When S bound to the Ta vacancy in tantalum(IV) carbide (TaC) (Fm-3m) (5 Ta and 6 C around the S atom, C of the host moved out of lattice position) is calculated with r2SCAN meta-GGA (remark: not checked against measurements; the small cell strains the interstitial, raising its energy), the binding energy Eb between the vacancy and the S interstitial (zero-point vibrations omitted, positive if binding is favourable) is 4.12 eV and the Eb of interstitial S to the vacancy (with ZPE, Eb > 0 for attraction) is 4.12 eV. When S bound to the Ni vacancy in trinickel aluminide (Ni3Al) (Pm-3m) (sulfur with 8 Ni and 4 Al in its coordination shell) is calculated with PBEsol on rescaled r2SCAN geometries (remark: not checked against measurements; run without spin, though r2SCAN would give the crystal moments), the binding energy Eb between the vacancy and the S interstitial (zero-point vibrations omitted, positive if binding is favourable) is 2.52 eV and the S–vacancy binding energy (relative to interstitial S, positive for attraction, with r2SCAN ZPE correction) is 2.58 eV.